First-principles data

Calculations on Pm-3m Sr3SnO(110) on F-43m InAs(110) with r2SCAN+rVV10 with HSE06 band edges (remark: this method failed a lab check: a barrier's change between two metals on one substrate) yield a Schottky barrier to the conduction band of -0.59 eV and a Schottky barrier to the valence band of 0.88 eV. Calculations on the CoZr/a-SiO2 interface with DFT (r2SCAN) (remark: a learned potential made the glass) yield an effective workfunction Φ_eff of 3.425 eV and a metal work function after separation from the dielectric of 3.179 eV. With r2SCAN+rVV10 with HSE06 band edges, we obtain for C2/m Zn2V2O7(021) on P-4m2 Si3Ge(112) [diamond structure (110)] a hole barrier from Zn2V2O7 into Si3Ge of -3.15 eV and an electron barrier from Si3Ge into Zn2V2O7 of -0.53 eV. With r2SCAN+rVV10, we obtain for the AgMg (110)/C (0001) (graphite type) interface an interfacial separation of 3.80 angstrom. With r2SCAN+rVV10, we obtain for rhombohedral InSe (0001) with an orthorhombic Ge2ON2 (010) overlayer a work of separation of 0.32 J m-2, a minimum interfacial distance of 2.85 angstrom and an interface dipole potential step ΔV of 0.78 eV. With r2SCAN+rVV10, we obtain for perovskite LaRhO3 (001) with a hexagonal NbSi2 (10-10) overlayer a minimum interfacial distance of 1.67 angstrom and an interface dipole potential step ΔV of -0.58 eV. With r2SCAN with HSE06's opening, we obtain for the amorphous-SiO2/mostly crystalline HfO2 interface with an oxide layer of Mg and Ti in a 50:50 ratio (remark: a learned potential made the glass) a theoretical energy gap of the slab of 4.166 eV. With DFT (r2SCAN), we obtain for Pd3Sn on Ge(111) an interfacial energy per unit area (γ_int) of -0.26 J m-2. Calculations on the Cu (111)/B-type pentoxide-type Nb2O5 (111) interface with r2SCAN+rVV10 yield an interfacial separation of 1.64 angstrom. Calculations on the interface of In0.4375Ga0.5625As0.9375Sb0.0625 with In0.375Al0.3125Ga0.3125As on a (001) InP substrate with HSE06 + SOC yield an electron barrier from In0.4375Ga0.5625As0.9375Sb0.0625 into In0.375Al0.3125Ga0.3125As of 0.348 eV, a hole barrier from In0.4375Ga0.5625As0.9375Sb0.0625 into In0.375Al0.3125Ga0.3125As of 0.240 eV, a theoretical energy gap of In0.4375Ga0.5625As0.9375Sb0.0625 of 0.539 eV and a theoretical energy gap of In0.375Al0.3125Ga0.3125As of 1.127 eV. Calculations on F-43m AlAs(110) on I-42d MgGeP2(101) with r2SCAN+rVV10 with HSE06 band edges yield a hole barrier from AlAs into MgGeP2 of -0.02 eV and an electron barrier from MgGeP2 into AlAs of -0.13 eV. Calculations on the largely disordered CaPd/a-Al2O3 interface with DFT (r2SCAN) (remark: a learned potential made the glass) yield a metal work function after separation from the dielectric of 2.771 eV and a work of separation with slabs frozen at the interface geometry of 3.101 J m-2. Calculations on hexagonal Ti (10-10) with a triclinic HfZrO4 (110) overlayer, which rearranged with r2SCAN+rVV10 (remark: this method missed its lab check) yield a total (electronic + ionic) out-of-plane dielectric constant of the film of 20.1. Calculations on the Cd (0001)/wurtzite-type ZnO (11−20) interface with r2SCAN+rVV10 with HSE06 band edges yield a Schottky barrier to the conduction band of 0.01 eV. Calculations on the monoclinic TaSb2 (001)/half-Heusler TaRuSb (110) contact with r2SCAN+rVV10 with HSE06 band edges (remark: this method failed a lab check: a barrier's change between two metals on one substrate) yield a Schottky barrier to the conduction band of 0.58 eV and a Schottky barrier to the valence band of 0.67 eV. Calculations on the interface of Si1−xGex (x = 0.78125) with Si1−xGex (x = 0.40625) on a (001) Ge substrate with HSE06 + SOC yield an electron barrier from Si0.21875Ge0.78125 into Si0.59375Ge0.40625 of -0.394 eV, a hole barrier from Si0.21875Ge0.78125 into Si0.59375Ge0.40625 of 0.196 eV, a theoretical energy gap of Si0.21875Ge0.78125 of 0.813 eV and a theoretical energy gap of Si0.59375Ge0.40625 of 0.614 eV.